Simulation summary

| formula | space group | system | functional | remark | result | measured |
|---|---|---|---|---|---|---|
| Ge3C | P3m1 | ε_biax = +0.8% in the (0001) plane | DFT (LDA) | doubtful | average band velocity magnitude at EF 4.316 10⁵ m/s | - |
| Eu2CdZn | P4/mmm | at 3 GPa | LDA (VWN) | - | average band velocity magnitude at EF 2.316 10⁵ m/s; largest on-site spin moment 6.728 μ_B | - |
| Sb | Pm-3m | - | DFT (LDA) | - | average band velocity magnitude at EF 16.21 10⁵ m/s; G_Hill 27.39 GPa; VRH-averaged elastic modulus E 72.00 GPa; elastic constant C11 159.9 GPa; elastic constant C12 16.94 GPa; elastic constant C44 12.51 GPa | Sb (R-3m): Young's modulus = 78 GPa (293 K); Sb (trigonal, R-3m): shear modulus = 20 GPa |
| L10 NiCu | - | - | revPBE | - | average band velocity magnitude at EF 2.713 10⁵ m/s; intraband plasma frequency ωp (isotropic average) 5.541 eV; in-plane Drude plasma frequency 5.792 eV; c-axis Drude plasma frequency 5.003 eV; mean ρ0 × λ over crystal directions 6.847 10⁻¹⁶ Ω m²; basal-plane ρλ 6.066 10⁻¹⁶ Ω m² | - |
| Mn2SeTe | P-6m2 | -1.2% uniaxial strain parallel to [0001] | AM05 | - | average band velocity magnitude at EF 3.198 10⁵ m/s; largest on-site spin moment 3.758 μ_B | - |
| TiWN2 (titanium tungsten nitride) | P-6m2 | ε_biax = +2% in the (0001) plane | rev-vdW-DF2 | - | average band velocity magnitude at EF 2.780 10⁵ m/s | - |
| CaSn intermetallic | Cmcm | -1% uniaxial strain parallel to [001] | WC | doubtful | average band velocity magnitude at EF 4.171 10⁵ m/s | - |
| CdCuO2 (cadmium copper oxide) | P4mm | in the CdSnO2 lattice | vdW-DF-C09 | - | average band velocity magnitude at EF 4.674 10⁵ m/s | - |
| CoFe intermetallic | R-3m | +0.75% uniaxial strain parallel to [0001] | DFT-PBEsol | - | average band velocity magnitude at EF 2.728 10⁵ m/s; largest on-site spin moment 2.350 μ_B; energy difference ΔE with respect to the unstrained lattice 0.456 meV/atom; uniaxial stress (+ tensile, − compressive) 2.052 GPa | unstrained Fe0.5Co0.5 (alloy): ordered moment = 2.9 μB (for Fe, neutron diffraction) |
| AgTe2Se | I4/mmm | -1.5% uniaxial strain parallel to [001] | DFT (r2SCAN) | - | average band velocity magnitude at EF 7.881 10⁵ m/s; uniaxial stress (+ tensile, − compressive) -1.039 GPa | - |
| L12 Fe3Pd | - | - | r2SCAN+rVV10 | doubtful | average band velocity magnitude at EF 3.064 10⁵ m/s | - |
| AuInSe2 | P3m1 | - | DFT (r2SCAN) | doubtful | average band velocity magnitude at EF 3.525 10⁵ m/s | - |